| Compound | Space group | Case | Functional | Remark | Bulk modulus [GPa] |
|---|---|---|---|---|---|
| Ta2In3 | P4/m | - | DFT-PBEsol | - | 127 |
| strontium aluminate | P21/m | - | SevenNet-l3i5+D3(BJ) (machine-learned potential) | - | 146 |
| ordered Sn0.75Ge0.25O2 | C222 | - | DFT-HSE06 | - | 177 |
| Mg2SnTe4 | I-42m | - | SG4 | - | 19 |
| Co3Ni2PdPt2 | Pmmm | - | EAM (force field) | - | 203 |
| Cu3NbSeTe3 | R3m | - | MACE-MPA-0+D3(BJ) (machine-learned potential) | - | 33 |
| AlNi5 | Pmmn | - | DFT-r2SCAN | - | 204 |
| sulfur trioxide | R-3c | - | DFT-r2SCAN | - | 202 |
| Ag3Mn3VSe8 | R-3m | - | DFT-PBEsol | - | 67 |
| BiIrO4 | C2/c | - | MACE-MPA-0 (machine-learned potential) | - | 73 |
| Mg4Zn2S3Te3 | P3m1 | on the lattice of Cd4Zn2S3Te3 | PET-OMat-S+D3(BJ) (machine-learned potential) | - | 38 |
| B2PuRu3 | P6/mmm | - | DFT-r2SCAN | doubtful | 232 |